Computed values

Within r²SCAN+rVV10, the reaction O-AlEt2* + H2O2 → O-AlEt(OOH)* + C2H6 (co-reactant's ligand exchange; following O-H* + AlEt3 → O-AlEt2* + C2H6; the grafted Al is bonded to one O and one OH of the surface) on α-cristobalite SiO2(101) with 4.9 single silanols per nm² (1.63 nm² cell) (remark: not checked against measurements; includes a rearrangement after desorption) is found to have an energy of desorption of the volatile reaction product of -0.08 eV.